WSb2O6 in P21; DFT-r2SCAN; bulk modulus: 55 GPa
Hg1 Li2 S2 in C2/m, monoclinic; DFT-r2SCAN; electrons per atom (filled shells, Hg 5d): 9.9; band centre from the valence band top (filled shells, Hg 5d): -6.33 eV; electrons per atom (filled shells, S 3p): 5.2; band centre from the valence band top (filled shells, S 3p): -1.50 eV
half-Heusler URhSb, 121Sb Mössbauer parameters; DFT-r2SCAN; isomer shift against InSb (Sb): 1.47 mm/s; quadrupole coupling (Sb): 0.63 mm/s; field gradient Vzz (Sb): -1.44 ×10²¹ V/m²; field gradient's asymmetry (Sb): 0.00
Al6 Au3 Co1 in P3m1, trigonal; DFT-r2SCAN; interband ε2 (0.5 eV): 22; interband ε2 (0.75 eV): 19; interband ε2 (1 eV): 25; interband ε2 (1.25 eV): 21; interband ε2 (1.5 eV): 19; interband ε2 (2 eV): 24